First-principles data

KAgZrSeS2 in P21/m
functional: DD-RSH-CAM with spin-orbit coupling
calculated excess of the smallest direct bandgap over the fundamental bandgap at the DD-RSH-CAM level: 0.08 eV

Al$_{2}$BiTi$_{4}$ in Fmmm
functional: r2SCAN
formation energy per atom: -0.21 eV atom⁻¹

AlFe$_{3}$Rh$_{2}$ in Cmmm
functional: r2SCAN
density ρ: 8.60 g/cm³
cohesive energy per atom: 5.13 eV atom⁻¹
D(E$_{F}$): 0.343 per eV per atom

Ag$_{2}$BiBrF$_{4}$(001) surface in C2/m
functional: r2SCAN
surface energy γ: 0.42 J m⁻²